Simulation summary

According to DD-PBE0 on HSE06 geometries, a silicon-on-zirconium substitution adjacent to a vacant oxygen site in m-zirconium(IV) oxide (charge -1, spin 1/2, on the O site with 3 Zr at a mean 2.09 Å, about C1 symmetry, nucleus: Zr with 6 O at 2.03 to 2.31 Å and 1 Si at 2.77 Å, 2.77 Å from the atom with the most spin) has a ⁹¹Zr nuclear quadrupole coupling constant (NQCC) of -31.9 MHz and a Voronoi atomic spin population ρ of 0.183 electrons.